α-cristobalite SiO2(101) with 4.9 single silanols per nm², reaction O-TaCl4* + H2 → O-TaHCl3* + HCl (co-reactant's ligand exchange; following O-H* + TaCl5 → O-TaCl4* + HCl; the grafted Ta is bonded to one O and one OH of the surface), 1.63 nm² cell | HSE06-D3(BJ)//r2SCAN+rVV10 (remark: r2SCAN+rVV10 missed its lab check on barriers) | barrier height ΔE‡ referenced to the adsorbed reactant state 1.22 eV | E(TS) − E(separated reactants) 1.10 eV | E_a,rev (from adsorbed products) 0.23 eV | effective barrier with desorption included (largest climb from any state to a later one along the reaction path) 1.29 eV
Si(100)-(2×1), with one OH and one H on each dimer, and every OH on the same side of the row, reaction O-H* + O-GaMe2* → (O)2GaMe* + CH4 (later ligand exchange; following O-H* + GaMe3 → O-GaMe2* + CH4; the grafted Ga is bonded to one O and one OH of the surface), 1.18 nm² cell | HSE06-D3(BJ)//r2SCAN+rVV10 (remark: r2SCAN+rVV10 missed its lab check on barriers) | activation energy E_a 1.13 eV | E_a,rev (from adsorbed products) 1.41 eV
fivefold-coordinated site on GaF3(01-12), ligand transfer F* + HBr → Br* + HF, which hands Br to a top Ga atom (originally bonded to 5 F), 2.01 nm² surface cell | ωB97M-V//r2SCAN+rVV10 (remark: r2SCAN+rVV10 missed its lab check on barriers; a higher saddle may lie on the way; a lower path may exist; the saddle covers only a later part of the step) | activation energy from the initial state 0.69 eV | energy of the TS referenced to the separated reactants -0.34 eV | overall activation energy with desorption included, taken as the largest climb from any state to a later one 1.29 eV
OH/H-terminated AlN(10-10) (one OH per surface Al, one H per surface N), etch step *Al + *NH2 + HCl(g) → *Al-Cl + NH3(g) (HCl turning NH2 into NH3; once the site has reacted with 1 HCl), 0.93 nm² surface cell | HSE06-D3(BJ)//r2SCAN+rVV10 (remark: not checked against measurements; a barrierless path may exist; includes the relief of any strain from the step before; the path doesn't form the gaseous product; the surface is metastable, as it has a lower form) | ΔE‡ relative to the adsorbed reactants 3.07 eV | ΔE‡ measured from the separated reactants 2.58 eV